Al3Ti (I4/mmm, No. 139), O_i–V_Al complex, vacancy on the 2b Al site, in a hole beside the vacant site, D022 structure by r²SCAN (remark: not checked against measurements) => relative formation energy of O (most stable site = 0) under extreme Al-rich conditions, at which a native defect forms at no energy cost 1.86 eV, relative formation energy of O (most stable site = 0) under extreme Ti-rich conditions, at which a native defect forms at no energy cost 0.68 eV, ΔEf relative to the most stable O site (midpoint chemical potentials) 1.01 eV